ZnNi$_{2}$Fe$_{5}$Sb$_{16}$ (space group #10) by r²SCAN → total magnetic moment per atom 0.00 μB/atom
Zr$_{3}$Sc$_{2}$Y$_{3}$N$_{8}$ (space group #166) by r²SCAN → total magnetic moment per atom 0.00 μB/atom
CoFe$_{14}$Mn (space group #65) by r²SCAN → total magnetic moment per atom 2.66 μB/atom
Mn2Ru4GaGe (space group R-3m) by r²SCAN → total magnetic moment per atom 0.00 μB/atom
Al$_{8}$Ga$_{8}$Ag$_{16}$TeSe$_{31}$ (space group #1) by HSEsol → total magnetic moment per atom 0.00 μB/atom
KGeTaO$_{5}$ (space group #15) by HSE → total magnetic moment per atom 0.00 μB/atom
CsScSe$_{2}$O$_{6}$ (space group #186) by r2SCAN+rVV10 → total magnetic moment per atom 0.00 μB/atom
SrSn(PO4)2 (space group C2/c) by HSE → total magnetic moment per atom 0.00 μB/atom
ScMg$_{7}$Ag$_{24}$F$_{48}$ (space group #2) by r²SCAN (remark: the magnetic order is undecided) → total magnetic moment per atom 0.09 μB/atom
La4SiO2 (space group Cmcm) by r2SCAN+rVV10 (remark: the magnetic order is undecided) → total magnetic moment per atom 0.12 μB/atom
AlSiTe (space group R-3m) by optB86b-vdW → total magnetic moment per atom 0.00 μB/atom
Ru2Sn (space group Pnma) by r²SCAN → total magnetic moment per atom 0.00 μB/atom